crystal & case & functional & mean Cr-O bond length [Å] & shortest intermolecular H-H contact [Å] & shortest intermolecular C-H contact [Å] & shortest intermolecular C-C contact [Å] \\
\hline
solid Cr(C9H21OSi)4 (C9H21OSi has SMILES CC(C)(C)[Si](C)([O-])C(C)(C)C) & crystalline molecular solid, C2/c, 2 formula units per primitive unit cell, crystallographic disorder removed in the model & rev-vdW-DF2 & 1.776 & 2.19 & 2.81 & 3.71 \\